Simulation summary

delafossite silver aluminate (space group R-3m) by DFT (PBEsol) -> Hill-averaged shear modulus GH 64.44 GPa, polycrystalline Young's modulus (Hill) 171.8 GPa, C11 303.7 GPa, C12 86.19 GPa, C13 73.48 GPa, C33 499.0 GPa
MnAlSi (space group Pnma) by DFT (PBEsol) -> Hill-averaged shear modulus GH 145.0 GPa, polycrystalline Young's modulus (Hill) 345.1 GPa, isotropic Poisson ratio (VRH) 0.190, longitudinal wave velocity of the polycrystalline aggregate 8.591 km/s, isotropic aggregate VS 5.314 km/s
SrPbCu2As2 (space group P-3m1) by hybrid DFT (HSE06) -> Hill-averaged shear modulus GH 37.71 GPa, polycrystalline Young's modulus (Hill) 94.51 GPa, C11 133.0 GPa, C12 42.28 GPa, C13 38.24 GPa, C33 84.72 GPa
Mg4NiZn3 (space group P4/mmm) by SevenNet-l3i5 (machine-learned potential) (remark: doubtful: it relaxed to a cell whose proportions differ from the given one's by over 8%) -> Hill-averaged shear modulus GH 11.82 GPa, polycrystalline Young's modulus (Hill) 33.13 GPa, C11 72.64 GPa, C12 55.34 GPa, C13 55.23 GPa, C33 53.79 GPa
TiVW6 (space group P4/mmm) by PET-MAD-S 1.6 (machine-learned potential) -> Hill-averaged shear modulus GH 97.68 GPa, polycrystalline Young's modulus (Hill) 254.4 GPa, C11 346.0 GPa, C12 147.0 GPa, C13 152.2 GPa, C33 338.0 GPa
Zr2VAl3 (space group R-3m) by PET-OMat-S (machine-learned potential) -> Hill-averaged shear modulus GH 67.04 GPa, polycrystalline Young's modulus (Hill) 165.7 GPa, C11 187.1 GPa, C12 60.44 GPa, C13 64.50 GPa, C33 188.0 GPa
HgIn2Te3Se (space group Cm) by PET-OMAD-S (machine-learned potential) -> Hill-averaged shear modulus GH 15.07 GPa, polycrystalline Young's modulus (Hill) 38.22 GPa, highest Gamma-point phonon wavenumber of the calculated cell 190.4 cm^-1, enthalpy of mixing ΔH_mix from the P-42m end members HgIn2Se4 and HgIn2Te4 4.072 meV per atom, isotropic Poisson ratio (VRH) 0.268, longitudinal wave velocity of the polycrystalline aggregate 2.732 km/s
CuGe2As3 (space group Cc) by PET-MAD-S 1.6 (machine-learned potential) -> Hill-averaged shear modulus GH 32.84 GPa, polycrystalline Young's modulus (Hill) 84.39 GPa, isotropic Poisson ratio (VRH) 0.285, longitudinal wave velocity of the polycrystalline aggregate 4.484 km/s, isotropic aggregate VS 2.459 km/s, Debye characteristic temperature from elastic data 290.9 K
Co2SiGe2 (space group P-3m1) by SevenNet-l3i5 (machine-learned potential) -> Hill-averaged shear modulus GH 35.11 GPa, polycrystalline Young's modulus (Hill) 97.29 GPa, C11 202.1 GPa, C12 126.7 GPa, C13 107.8 GPa, C33 188.2 GPa
Ca2Cd3ZnO6 (space group C2) by DFT (r2SCAN) -> Hill-averaged shear modulus GH 15.70 GPa, polycrystalline Young's modulus (Hill) 44.28 GPa, isotropic Poisson ratio (VRH) 0.410, longitudinal wave velocity of the polycrystalline aggregate 4.989 km/s, isotropic aggregate VS 1.949 km/s
B4Al3Sb4As3 (space group R3m) by MACE-MPA-0 (machine-learned potential) -> Hill-averaged shear modulus GH 34.36 GPa, polycrystalline Young's modulus (Hill) 90.70 GPa, C11 125.5 GPa, C12 56.19 GPa, C13 57.99 GPa, C33 166.2 GPa
PtAlPb (space group F-43m) by PET-OMAD-S (machine-learned potential) -> Hill-averaged shear modulus GH 14.35 GPa, polycrystalline Young's modulus (Hill) 41.22 GPa, C11 127.7 GPa, C12 96.93 GPa, C44 13.70 GPa, isotropic Poisson ratio (VRH) 0.436
ZrHfO4 (space group I4_1/a) by PET-OMAD-S (machine-learned potential) -> Hill-averaged shear modulus GH 76.66 GPa, polycrystalline Young's modulus (Hill) 201.7 GPa, C11 458.4 GPa, C12 120.5 GPa, C13 61.08 GPa, C33 293.4 GPa
Ta4Mo3 (space group I4/mmm) by EAM (force field) -> Hill-averaged shear modulus GH 83.33 GPa, polycrystalline Young's modulus (Hill) 221.1 GPa, C11 298.4 GPa, C12 169.1 GPa, C13 167.6 GPa, C33 307.9 GPa
AgIn2PS2 (space group I-4m2) by PET-MAD-S 1.6 (machine-learned potential) -> Hill-averaged shear modulus GH 17.28 GPa, polycrystalline Young's modulus (Hill) 47.11 GPa, C11 91.82 GPa, C12 32.02 GPa, C13 49.50 GPa, C33 71.04 GPa
CuAgAl10 (space group C2/m) by EAM (force field) -> Hill-averaged shear modulus GH 31.02 GPa, polycrystalline Young's modulus (Hill) 83.30 GPa, highest Gamma-point phonon wavenumber of the calculated cell 306.9 cm^-1, enthalpy of mixing ΔH_mix from the P-3m1 end members AgAl5 and CuAl5 0.536 meV per atom, isotropic Poisson ratio (VRH) 0.343, longitudinal wave velocity of the polycrystalline aggregate 5.873 km/s
CaPd5Si (space group P4/mmm) by SevenNet-l3i5 (machine-learned potential) -> Hill-averaged shear modulus GH 41.38 GPa, polycrystalline Young's modulus (Hill) 111.5 GPa, C11 168.2 GPa, C12 109.3 GPa, C13 92.62 GPa, C33 167.8 GPa
Sc2GaAl3 (space group R-3m) by PET-MAD-S 1.6 (machine-learned potential) -> Hill-averaged shear modulus GH 73.29 GPa, polycrystalline Young's modulus (Hill) 176.2 GPa, C11 196.7 GPa, C12 50.30 GPa, C13 51.76 GPa, C33 184.8 GPa
ZrSi3C4 (space group P-4m2) by SevenNet-0 (machine-learned potential) (remark: doubtful: the cell is unstable against strain in DFT) -> Hill-averaged shear modulus GH 67.27 GPa, polycrystalline Young's modulus (Hill) 181.1 GPa, C11 346.6 GPa, C12 68.43 GPa, C13 161.9 GPa, C33 285.2 GPa
Al3AsSb2 (space group P3m1) by PET-MAD-S 1.6 (machine-learned potential) -> Hill-averaged shear modulus GH 30.72 GPa, polycrystalline Young's modulus (Hill) 77.76 GPa, C11 99.37 GPa, C12 35.16 GPa, C13 28.74 GPa, C33 113.3 GPa
Cd4HgSTe4 (space group R3m) by Stillinger-Weber (force field) -> Hill-averaged shear modulus GH 21.05 GPa, polycrystalline Young's modulus (Hill) 54.76 GPa, C11 76.08 GPa, C12 31.88 GPa, C13 29.19 GPa, C33 79.77 GPa
Mn2FeCoHfZrSi4 (space group P2) by PET-OMat-S (machine-learned potential) -> Hill-averaged shear modulus GH 76.77 GPa, polycrystalline Young's modulus (Hill) 199.2 GPa, highest Gamma-point phonon wavenumber of the calculated cell 492.6 cm^-1, enthalpy of mixing ΔH_mix from the C222 end members Mn2Fe2HfZrSi4 and Mn2Co2HfZrSi4 -8.826 meV per atom, isotropic Poisson ratio (VRH) 0.297, longitudinal wave velocity of the polycrystalline aggregate 6.089 km/s
Ti2Pt3Ga (space group P4/mmm) by MACE-MPA-0 (machine-learned potential) -> Hill-averaged shear modulus GH 42.21 GPa, polycrystalline Young's modulus (Hill) 117.0 GPa, C11 202.5 GPa, C12 183.9 GPa, C13 118.8 GPa, C33 301.9 GPa
MnNiCu2 (space group I-4m2) by MACE-MPA-0 (machine-learned potential) -> Hill-averaged shear modulus GH 63.41 GPa, polycrystalline Young's modulus (Hill) 165.9 GPa, C11 183.0 GPa, C12 118.2 GPa, C13 124.0 GPa, C33 200.2 GPa